crystal	symmetry	case	method	result	expt.
(111)-oriented L21 AlNi2Sc surface	-	non-spin-polarized	DFT (r2SCAN)	γ_surf 1.86 J/m^2	-
Sc8SbO32As7	#121	-	DFT (r2SCAN)	formation energy from the elements -2.44 eV/atom	-
Sn3InRh4	#146	-	DFT (r2SCAN)	formation energy from the elements -0.45 eV/atom	-
Pd24MgEr4Na3O32	#44	-	DFT (r2SCAN)	mean atomic volume 11.9 Å^3/atom	-
V3SrO9	#20	-	DFT (r2SCAN)	density ρ 2.89 g/cm3; energy relative to competing phases 127 meV/atom; cohesive energy per atom 5.68 eV/atom	-
GaCo3FeTi2Ge	#156	-	DFT (r2SCAN)	bulk modulus K 154 GPa	-
titania	#60	-	hybrid DFT (HSE06)	formation energy from the elements -3.17 eV/atom	TiO2 (phase not stated): formation enthalpy -939.7 kJ/mol (298.15 K)
Ta4NbRe5	Pm	(11-1) surface	DFT (r2SCAN)	γ_surf 3.23 J/m^2	-
Pd8CuSr7F48	#1	-	DFT (r2SCAN)	density ρ 4.38 g/cm3; energy relative to competing phases 31 meV/atom; cohesive energy per atom 3.83 eV/atom	-
(110)-oriented AuAg24Ca7F48 surface	#35	-	DFT (r2SCAN)	γ_surf 0.42 J/m^2	-
Ag2LiSbSeS3	#8	-	r2SCAN+rVV10	magnetic moment per atom 0.00 μB per atom	-
Al2Be2CsSbTe4	#113	-	HSE06+D3	formation energy from the elements -0.54 eV/atom	-
chalcopyrite lithium gallium ditelluride	-	-	DFT (r2SCAN)	density ρ 4.59 g/cm3; energy relative to competing phases -30 meV/atom; cohesive energy per atom 2.98 eV/atom	-
CrAl2Se4	#12	-	r2SCAN+rVV10	bulk modulus K 36 GPa	-
Th2KO2Te2Cl	#129	-	hybrid DFT (HSE06)	calculated band gap E_g 1.21 eV	-
NiZr2P2	#194	He_i	DFT (r2SCAN)	He binding energy (one added atom) -2.86 eV; volume occupied by a single inserted He atom 6.7 Å^3; change in the cell's net magnetic moment due to a single helium interstitial 0.00 μ_B	-
Sc10RbO3	#160	-	DFT (r2SCAN)	shear modulus μ 47 GPa; Young modulus 116 GPa	-
NiAs-type BaO	P63/mmc	compare: structure	DFT (LDA)	calculated E_g (LDA) 2.37 eV	BaO (rocksalt, Fm-3m): band gap 4.0 eV
Ni8Cu3ZnGa2Ge5	Pm	-	DFT (r2SCAN)	formation energy from the elements -0.22 eV/atom	-
KIn3Ta3WO12	Cm	-	DFT (r2SCAN)	magnetic moment per atom 0.01 μB per atom	-
(11-28)-oriented TaZrC2 surface	#194	-	DFT (r2SCAN)	WF 3.58 eV	-
BaAuBi	P63/mmc	(11-24) surface	r2SCAN+rVV10	γ_surf 0.66 J/m^2	-
Be2GaAlSbAsTe2	P21	interstitial H	the study of a defect (r2SCAN+rVV10, against HSE06's band edges)	ΔH_f of the defect at E_F = E_VBM + E_g/2 in its most favorable growth limit 1.40 eV	-
MgScSbTe	#123	-	DFT (r2SCAN)	shear modulus μ 36 GPa; Young modulus 90 GPa	-